K2LiAg3V2O8 in P-4 by LAK (remark: doubtful: it includes the strain energy of another functional's geometry) → energy of mixing from KAg2VO4 and KLi2VO4 in the I-42m structure 2.995 meV/atom